Calculated properties

Pt$_{2}$InS$_{3}$ (space group #166); r2SCAN; volumetric mass density: 7.63 g/cm³; E$_{coh}$: 4.27 eV atom⁻¹
Tl4ZnCl6 (space group R-3c); r²SCAN+rVV10; volumetric mass density: 5.89 g/cm³; energy relative to competing phases: 38 meV/atom; E$_{coh}$: 2.98 eV atom⁻¹
Ba$_{6}$P$_{2}$NCl$_{3}$ (space group #12); r2SCAN; volumetric mass density: 4.22 g/cm³; energy relative to competing phases: 35 meV/atom; E$_{coh}$: 4.12 eV atom⁻¹
NaCuAs (space group P4/nmm); r2SCAN; volumetric mass density: 4.85 g/cm³; energy relative to competing phases: 19 meV/atom; E$_{coh}$: 2.96 eV atom⁻¹; total density of states (TDOS) at E$_{F}$: 0.41 per eV per atom
Lu2Cr2C3 (space group C2/m); r2SCAN; volumetric mass density: 9.15 g/cm³; energy relative to competing phases: -25 meV/atom; E$_{coh}$: 5.87 eV atom⁻¹; total density of states (TDOS) at E$_{F}$: 0.35 per eV per atom
BaAlSi (space group P-6m2); r2SCAN; volumetric mass density: 3.82 g/cm³; energy relative to competing phases: -35 meV/atom; E$_{coh}$: 3.90 eV atom⁻¹; total density of states (TDOS) at E$_{F}$: 0.46 per eV per atom
LuPt$_{2}$ (space group #227); r2SCAN; volumetric mass density: 17.28 g/cm³; energy relative to competing phases: 78 meV/atom; E$_{coh}$: 6.37 eV atom⁻¹; total density of states (TDOS) at E$_{F}$: 0.64 per eV per atom
KMgP (space group #129); r²SCAN+rVV10; volumetric mass density: 2.12 g/cm³; energy relative to competing phases: -172 meV/atom; E$_{coh}$: 2.91 eV atom⁻¹
lanthanum fluoride (space group #194); r2SCAN; volumetric mass density: 5.92 g/cm³; energy relative to competing phases: 19 meV/atom; E$_{coh}$: 6.13 eV atom⁻¹; vs experiment: LaF3 (P-3c1): density 6 g/cm³, cohesive energy 6.13 eV per atom (heats of formation)
Nb$_{6}$ZnTe (space group #200); r2SCAN; volumetric mass density: 8.78 g/cm³; energy relative to competing phases: 45 meV/atom; E$_{coh}$: 5.42 eV atom⁻¹; total density of states (TDOS) at E$_{F}$: 1.15 per eV per atom
Li3CuAl5 (space group P-3m1); r2SCAN; volumetric mass density: 2.41 g/cm³; energy relative to competing phases: 80 meV/atom; E$_{coh}$: 3.07 eV atom⁻¹; total density of states (TDOS) at E$_{F}$: 0.28 per eV per atom
Nb$_{2}$TeSeCl$_{2}$ (space group #156); r²SCAN+D4; volumetric mass density: 5.67 g/cm³
Ba$_{2}$HfS$_{4}$ (space group #139); r²SCAN+rVV10; volumetric mass density: 5.06 g/cm³; E$_{coh}$: 5.61 eV atom⁻¹
RbAlSn (space group P4/nmm); r2SCAN; volumetric mass density: 3.96 g/cm³; energy relative to competing phases: 44 meV/atom; E$_{coh}$: 2.74 eV atom⁻¹; total density of states (TDOS) at E$_{F}$: 0.17 per eV per atom
B20 nickel monosilicide; r2SCAN; volumetric mass density: 6.48 g/cm³; energy relative to competing phases: 108 meV/atom; E$_{coh}$: 5.03 eV atom⁻¹; total density of states (TDOS) at E$_{F}$: 0.30 per eV per atom; vs experiment: NiSi (Pnma): density 5.927 g/cm³ (X-ray)
Sm4O4Se3 (space group Amm2); r2SCAN; volumetric mass density: 7.07 g/cm³; energy relative to competing phases: -14 meV/atom; vs experiment: Sm4O4Se3 (phase not stated): density 7.22 g/cm³ (X-ray density)